Simulation summary

## K3BaMgSn in P4/nmm
r2SCAN meta-GGA results
ΔH_f: -0.31 eV per atom

## RbKPdC2 in P3m1
r2SCAN meta-GGA results
ΔH_f: -0.05 eV per atom

## RbYI3 in P6322
r2SCAN+rVV10 results
ΔH_f: -1.50 eV per atom

## Ca2Rh in Fm-3m
r2SCAN meta-GGA results
ΔH_f: -0.23 eV per atom

## OsAlB in Cmcm
r2SCAN meta-GGA results
ΔH_f: -0.03 eV per atom

## SrGaAl in P-6m2
r2SCAN meta-GGA results
ΔH_f: -0.46 eV per atom

## NiGe2Se4 in P2/m
r2SCAN+rVV10 results
ΔH_f: -0.29 eV per atom

## Cs2NaNbS4 in I-42m
r2SCAN+rVV10 results
ΔH_f: -1.40 eV per atom